Na3BrI2 (Immm), (100) face, 11.0 Å thin film | r²SCAN | IP: 5.90 eV
alpha-cristobalite beryllium difluoride, (001) face, 6.6 Å thin film | HSE12 | IP: 11.50 eV
silver aluminium oxide, slab cut parallel to the (100) plane, ~11 Å thick, outermost Ag replaced by Na | GGA-PBEsol | IP: 4.94 eV
ordered InP0.5As0.5 (Pmn21), (010) face, 17.0 Å thin film | r²SCAN | IP: 5.14 eV
Ga2GeTe (I-42d), (110) face, 16.8 Å thin film | r²SCAN | IP: 4.79 eV
zinc carbodiimide (R-3m), (11-20) face, 9.7 Å thin film | HSEsol | IP: 6.30 eV
Rb2PdO2 (Immm), (010) face, 9.2 Å thin film | MS0 | IP: 2.83 eV
ordered In0.875Ga0.125Se (Cm), two-dimensional crystal, 2 layers thick | HSE12s+SOC (remark: doubtful) | IP: 6.04 eV